Computed values

We ran HSE06 on r2SCAN+rVV10 geometries on ZB GaN containing 41.7% scandium (cation basis) (stress-free, Ga28Sc20N48 SQS supercell, one configuration) (remark: not checked against measurements) and found that its ΔE_v relative to wurtzite (anion alignment) is -0.21 eV and its conduction-band offset relative to the wurtzite phase, aligned at the anions is 0.02 eV.